Calculated properties

1. MnCo5Ga4 (P4/mmm): r2SCAN meta-GGA interband part of Im ε(ω) at a photon energy of 3 eV 14, interband part of Im ε(ω) at a photon energy of 5 eV 10
2. CdI2-type nickel ditelluride: r2SCAN+rVV10 interband part of Im ε(ω) at a photon energy of 3 eV 7.7, interband part of Im ε(ω) at a photon energy of 5 eV 5.3
3. cubic AuAgZr6 (Pm-3): r2SCAN meta-GGA interband part of Im ε(ω) at a photon energy of 0.5 eV 66, interband part of Im ε(ω) at a photon energy of 0.75 eV 45, interband part of Im ε(ω) at a photon energy of 1 eV 53, interband part of Im ε(ω) at a photon energy of 1.25 eV 41, interband part of Im ε(ω) at a photon energy of 1.5 eV 45, interband part of Im ε(ω) at a photon energy of 2 eV 23
4. rhombohedral Bi7Sb3 (R3m): r2SCAN+rVV10 interband part of Im ε(ω) at a photon energy of 0.5 eV 89, interband part of Im ε(ω) at a photon energy of 0.75 eV 71, interband part of Im ε(ω) at a photon energy of 1 eV 63, interband part of Im ε(ω) at a photon energy of 1.25 eV 62, interband part of Im ε(ω) at a photon energy of 1.5 eV 56, interband part of Im ε(ω) at a photon energy of 2 eV 47
5. tetragonal Ag4RhCa5 (P4/mmm): r2SCAN meta-GGA interband part of Im ε(ω) at a photon energy of 0.5 eV 39, interband part of Im ε(ω) at a photon energy of 0.75 eV 25, interband part of Im ε(ω) at a photon energy of 1 eV 19, interband part of Im ε(ω) at a photon energy of 1.25 eV 17, interband part of Im ε(ω) at a photon energy of 1.5 eV 11, interband part of Im ε(ω) at a photon energy of 2 eV 7.8
6. tetragonal ZnPdY2 (P4/mmm): r2SCAN meta-GGA interband part of Im ε(ω) at a photon energy of 0.5 eV 56, interband part of Im ε(ω) at a photon energy of 0.75 eV 46, interband part of Im ε(ω) at a photon energy of 1 eV 31, interband part of Im ε(ω) at a photon energy of 1.25 eV 24, interband part of Im ε(ω) at a photon energy of 1.5 eV 15, interband part of Im ε(ω) at a photon energy of 2 eV 8.9
7. monoclinic RhCaSr3 (C2/m): r2SCAN meta-GGA interband part of Im ε(ω) at a photon energy of 0.5 eV 54, interband part of Im ε(ω) at a photon energy of 0.75 eV 45, interband part of Im ε(ω) at a photon energy of 1 eV 31, interband part of Im ε(ω) at a photon energy of 1.25 eV 17, interband part of Im ε(ω) at a photon energy of 1.5 eV 12, interband part of Im ε(ω) at a photon energy of 2 eV 7.3
8. Zr2Zn15Al2 (R-3m): r2SCAN meta-GGA interband part of Im ε(ω) at a photon energy of 0.5 eV 51, interband part of Im ε(ω) at a photon energy of 0.75 eV 44, interband part of Im ε(ω) at a photon energy of 1 eV 34, interband part of Im ε(ω) at a photon energy of 1.25 eV 30, interband part of Im ε(ω) at a photon energy of 1.5 eV 33, interband part of Im ε(ω) at a photon energy of 2 eV 30